Simulation summary

With PBEsol, we obtain for the (100) surface of AuKTe₂ [P4/mbm] (slab thickness = 8.0 Å) an ionization energy of 5.25 eV.
With r²SCAN, we obtain for the (010) surface of Al₂InP₃ [Cc] (slab thickness = 5.9 Å) an ionization energy of 5.64 eV.
Calculations on the (100) surface of AlSiP3 [Pnma] (8.8 Å film) with SCAN (remark: doubtful: the cells may differ in a second way, such as a distortion that only some of them made, so their differences needn't come from the stated change) yield an ionization energy of 5.04 eV.
Calculations on a sheet of Au₃TlO₆ [C2/m] (thickness 1 layer) with HSE06+D3 yield an ionization energy of 7.51 eV.
Calculations on the (010) surface of Ag2SnSe3 [Cmc21] (3.7 Å film) with LDA yield an ionization energy of 5.36 eV.
With LDA, we obtain for the (010) surface of Sr₄O₃F₂ [C2/m] (slab thickness = 7.2 Å) an ionization energy of 3.31 eV.
With TASK, we obtain for the (112̄0) surface of LaNaSe₂ [R3̄m] (slab thickness = 13.0 Å) an ionization energy of 4.66 eV.
Calculations on the (112̄0) surface of SnPbSSe [R3m] (slab thickness = 8.4 Å) with r²SCAN (remark: doubtful: the cells may differ in a second way, such as a distortion that only some of them made, so their differences needn't come from the stated change) yield an ionization energy of 4.45 eV.
With HSE06, we obtain for the (100) surface of ordered AlP₀.₆As₀.₄ [C2] (slab thickness = 13.2 Å) an ionization energy of 5.48 eV.
Calculations on neutral antisite vanadium on the P sublattice in a sheet of VPO₅ (cell size N_atoms = 28) with r²SCAN yield an ionization energy of 8.09 eV.
Calculations on the (101̄1) surface of CeLi₂N₂ [P3̄m1] (slab thickness = 5.4 Å) with PBEsol yield an ionization energy of 3.29 eV.
Calculations on the (110) surface of RuSr₂H₆ [Fm3̄m] (slab thickness = 5.3 Å) with TM yield an ionization energy of 3.78 eV.